First-principles data

* Hf₂TiSnS₆Se₂ in Cm: r2SCAN-L (remark: doubtful: it includes the strain energy of another functional's geometry) enthalpy of mixing ΔH_mix from the Pm end members HfTiS₃Se and HfSnS₃Se 15.57 meV per atom